Calculated properties

monoclinic ordered HgS0.25Se0.25Te0.5 (#8)
functional: DFT-PBEsol
mean Hg-site bond distance (CN = 4): 2.720 angstrom

monoclinic Hg6SSe5 (#8)
functional: DFT-PBE
mean Hg-site bond distance (CN = 4): 2.698 angstrom

monoclinic ordered HgS0.5Te0.5 (#8)
functional: DFT-PBE
mean Hg-site bond distance (CN = 4): 2.747 angstrom

Hg2SSe (Cm)
functional: DFT-PBEsol
mean Hg-site bond distance (CN = 4): 2.607 angstrom